Crystal	Symmetry	Functional	Result
tetragonal TiGaAl	I4₁/amd, #141	r2SCAN	crystallographic density D_x 5.20 g/cm³; energy relative to competing phases 1 meV/atom; E_coh 4.18 eV/atom; electronic DOS g(E_F) 0.29 per eV per atom
orthorhombic BST50	Amm2, #38	r²SCAN+rVV10	crystallographic density D_x 5.62 g/cm³; energy relative to competing phases 2 meV/atom; E_coh 6.62 eV/atom